DFT results

compound, case, theory, remark, optical m* for n-type carriers [m0], unscreened plasma frequency [eV]
InGaZnO4:Nb (R3m) at a doping concentration of 4.9×10²⁰ cm⁻³ (4% of Ga replaced), "gallium and zinc occupying different crystal layers, neutral dopant superlattice, r2SCAN cell parameters of the undoped host, site symmetry m (Cs), SOC excluded", TASK on r²SCAN geometries, the same calculation in HSE06 missed its lab check, 0.443, 1.75